Calculated properties

1. InGa(BO3)2 in R-3: G0W0 with spin-orbit coupling theoretical band gap 6.32 eV
2. Zr2Ce2O7 pyrochlore: r2SCAN meta-GGA theoretical band gap 0.94 eV
3. tetragonal AlGaBaTe4 in #125: r2SCAN+rVV10 theoretical band gap 1.29 eV
4. cubic Mg2GeO4 in #227: an optimally tuned hybrid with spin-orbit coupling theoretical band gap 6.64 eV; vs measured: Mg2GeO4 (spinel, Fd-3m): optical gap = 5.1 eV (film, spectroscopic ellipsometry)
5. Zn2GaPN4 in I-4: HSEsol theoretical band gap 4.00 eV
6. monoclinic ZnCu2SiSeS3 in #8: r2SCAN meta-GGA theoretical band gap 1.44 eV
7. CaZn16Be15Se32 in I-4: B3LYP theoretical band gap 3.58 eV
8. Mg2CrN3 in Cmc21: HSE06 hybrid DFT theoretical band gap 1.74 eV